First-principles data

formula	system	method	remark	Bader charge of Ti (ground state) [e]	Bader charge of Ti (with the core hole, counting its charge) [e]
TiSi2(001) (Strukturbericht C54, clean surface)	surface Ti atom (bonded to 8 Si, and to S of the adsorbate; level with the adsorbate-free surface's top heavy atom) beside reacted SO2 (split into 2 × O (on Si and Ti) and S (on Si and Ti)), coverage 0.64 per nm²	r2SCAN on r2SCAN+rVV10 geometries	the thin slab distorts; the surface is metastable, as it has a lower form; other products may be lower	1.31	0.90